Q: What does RPBE on rescaled r2SCAN geometries give for an unsupported Ø 0.48 nm nanowire with [001] axial orientation, made of Mo2N [I4_1/amd, tetragonal] (12 atoms/cell, cell formula Mo8N4, 300 K, I ∥ wire axis) (remark: not checked against measurements)?
A: The conductance in the ballistic limit is 2.74 G₀, the ballistic conductance normalised to cross-sectional area is 1.16 ×10¹⁵ S/m², the specific ballistic conductance (G/A) divided by its bulk value is 1.34, the fraction of bulk conductivity at the same constant scattering time is 1.57 and the ratio of majority-spin to total ballistic conductance is 61 %.